DFT results

| Crystal | System | Theory | Electronic density of states near the Fermi level (within about 0.4 eV) [states/eV per atom] | Spin polarisation in the vicinity of the Fermi level [%] | Total spin moment per cell [Bohr magnetons] | Largest local magnetic moment (spin contribution) [Bohr magnetons] |
|---|---|---|---|---|---|---|
| double perovskite Ba₂IrLuO₆ | neutral lutetium on the barium site, 30-atom cell | r²SCAN | 0.298 | -83.70 | 5 | 0.860 |